With r2SCAN ΔSCF on r2SCAN+rVV10 geometries, we obtain for a Hf atom (bonded to 4 F, and to 3 O of the surface) of intact adsorbed HfF4 on amorphous HfO₂ with a surface OH density of 6.7 nm⁻² (coverage 0.84 × 10¹⁴ cm⁻²) (remark: its lab check passed, but had no case like this; one small patch, and a learned potential made the glass; less sure for a transition metal in a compound) a hafnium 4f7/2 core-electron binding energy shift (ΔCEBE) from the same level in the substrate of 1.43 eV, a ΔBE_initial(Hf 4f7/2) vs. substrate peak of 0.97 eV and a relaxation contribution to the Hf 4f7/2 chemical shift with respect to the substrate peak of 0.46 eV.